low-density amorphous InGaZnO4 (4.75 g/cm³), Zn atom (neighbours O at 1.90, 1.93 and 1.94 Å; H at 1.76 Å; nearest metal Zn at 2.92 Å; 1.76 Å from the defect) at interstitial H (charge 0; as H on metal; nearest metals Zn at 1.8 Å, Zn at 1.8 Å, In at 2.7 Å, Ga at 2.9 Å and In at 3.1 Å)
functional: DFT-r2SCAN
remark: a learned potential made the glass; the structure isn't a minimum in HSE06; this form is never the stable one in HSE06
s-channel spin population in the atom's projector augmented-wave sphere: -0.002 electrons
p-projected spin density integrated over the atomic PAW sphere: 0.020 electrons
d-orbital spin population in the atom's PAW sphere: 0.048 electrons

dried amorphous SiO2 substrate with exposed, strained silicon sites and 1.4 × 10¹⁴ free OH groups per cm², C atom (bonded to 3 F and C) of intact adsorbed CF3COOH, coverage = 0.69/nm2
functional: r2SCAN ΔSCF on r2SCAN+rVV10 geometries
remark: not checked against measurements; one small patch, and a learned potential made the glass; the surface is metastable, as it has a lower form; at best metastable, as a reacted form is lower; less sure, as electrons probably drifted into a level that the hole pulls down
C 1s core-level shift (CLS) from the line of C with bonds to 3 F and to C in gas-phase CF3COOH: 0.69 eV
core-hole screening contribution to the C 1s binding energy shift with respect to C bound to 3 F and another C in gaseous CF3COOH: -0.78 eV